Crystal, Space group, System, Functional, Remark, Calculated band gap [eV], experiment
Co5Ge3, P63/mcm, "(10-11) surface, 3.7 Å film", hybrid DFT (HSE06), -, 0.0, -
LuPO4, I41/a, "(001) surface, 5.5 Å film", HISS, -, 7.4, bulk LuPO4 (I41/amd): band gap 8.27 eV (approximate value)
nickel trifluoride, "R-3, #148", -, hybrid DFT (HSE06), doubtful: the result may owe much to the strain of another method's geometry, 1.0, -
SrCaGe, "P4/nmm, #129", -, LAK, -, 0.7, -
GaB4AsP3Sb, P1, -, GLLB-SC, -, 1.5, -
Hg2Mg2BeSe3Te2, "Cm, #8", -, hybrid DFT (HSE06), -, 1.3, -
ZrTiPd2, -, "(110) film, about 13 Å thick (on the ordered crystal's own axes)", HISS, -, 0.0, -
Hf4TeS3H4Br4, "R3m, #160", -, optPBE-vdW, -, 1.9, -